With r2SCAN+U, we obtain for rhombohedral Ba4Mn3ZrO12 in R-3m a u_rms,∥c(O, 298 K) of 0.080 Å and a u_rms,⊥c(O, 298 K) of 0.081 Å.

Calculations on orthorhombic HoScS3 in Pnma with DFT (r2SCAN) yield a u_rms(S) along a at 298 K of 0.087 Å, a √⟨u_b²⟩ of S at 298 K of 0.106 Å and a u_rms,∥c(S, 298 K) of 0.096 Å.

With DFT (r2SCAN), we obtain for NaNd3GeS7 in P63 a u_rms,∥c(Na, 298 K) of 0.097 Å, a u_rms,⊥c(Na, 298 K) of 0.098 Å, a u_rms,∥c(Nd, 298 K) of 0.090 Å, a u_rms,⊥c(Nd, 298 K) of 0.085 Å, a u_rms,∥c(Ge, 298 K) of 0.074 Å and a u_rms,⊥c(Ge, 298 K) of 0.088 Å.

With DFT (r2SCAN), we obtain for rhombohedral RbIn(SeO4)2 in R-3 a u_rms,∥c(Rb, 298 K) of 0.205 Å, a u_rms,⊥c(Rb, 298 K) of 0.147 Å, a u_rms,∥c(In, 298 K) of 0.125 Å, a u_rms,⊥c(In, 298 K) of 0.095 Å, a u_rms,∥c(Se, 298 K) of 0.117 Å and a u_rms,⊥c(Se, 298 K) of 0.096 Å.

Calculations on rhombohedral Ti2CN in R-3m with DFT (r2SCAN) yield a u_rms,∥c(Ti, 298 K) of 0.053 Å, a u_rms,⊥c(Ti, 298 K) of 0.055 Å, a u_rms,∥c(C, 298 K) of 0.056 Å, a u_rms,⊥c(C, 298 K) of 0.057 Å, a u_rms,∥c(N, 298 K) of 0.057 Å and a u_rms,⊥c(N, 298 K) of 0.058 Å.

Calculations on tetragonal BiAlRuO6 in P42nm with DFT (r2SCAN) yield a u_rms,∥c(Bi, 298 K) of 0.049 Å, a u_rms,⊥c(Bi, 298 K) of 0.058 Å, a u_rms,∥c(Al, 298 K) of 0.055 Å, a u_rms,⊥c(Al, 298 K) of 0.066 Å, a u_rms,∥c(Ru, 298 K) of 0.045 Å and a u_rms,⊥c(Ru, 298 K) of 0.051 Å.

With r2SCAN+U, we obtain for brownmillerite Sr2Fe2O5 in Ima2 a u_rms(Sr) along a at 298 K of 0.073 Å, a √⟨u_b²⟩ of Sr at 298 K of 0.085 Å, a u_rms,∥c(Sr, 298 K) of 0.094 Å, a u_rms(Fe) along a at 298 K of 0.102 Å, a √⟨u_b²⟩ of Fe at 298 K of 0.069 Å and a u_rms,∥c(Fe, 298 K) of 0.068 Å.

Calculations on BaMg2Al2N4 in Cm with DFT (r2SCAN) yield a u_rms(Ba) along a at 298 K of 0.075 Å, a √⟨u_b²⟩ of Ba at 298 K of 0.072 Å, a u_rms,∥c(Ba, 298 K) of 0.078 Å, a u_rms(Mg) along a at 298 K of 0.073 Å, a √⟨u_b²⟩ of Mg at 298 K of 0.064 Å and a u_rms,∥c(Mg, 298 K) of 0.074 Å.